- Mn3(AsO4)2 (space group P21/c): r²SCAN+U bulk modulus B 78 GPa
- Ti3W2MoB4 (space group Amm2), double counting: fixed, bands: pbesol, kelvin: 600: PBEsol+DMFT at 600 K with a fixed double counting share of the density of states projected onto magnetic ions at the poorer gap edge in dynamical mean-field theory (0 if there is no gap or a wide band sets it) 0.00 %